First-principles data

A two-dimensional structure of ordered GaSe0.75S0.25 in Cm (layer count 2) was studied in rev-vdW-DF2 (remark: doubtful), where its valence band maximum below the vacuum level equals 5.7 eV.

Within PBE, the (11-20) facet of ordered CdSe0.5Te0.5 in R3m (4.5 Å thick) is found to have a valence band maximum below the vacuum level of 5.6 eV.

As measured, GaSe (phase not stated) has an ionisation energy of 5.4 eV. Within HSE06@PBE, a sheet of β-GaSe in P63/mmc (2 layers) is found to have a valence band maximum below the vacuum level of 5.9 eV.

The (11-20) surface of LiMgH3 in R3c (7.4 Å film) was studied in HSE06, where its valence band maximum below the vacuum level equals 6.1 eV.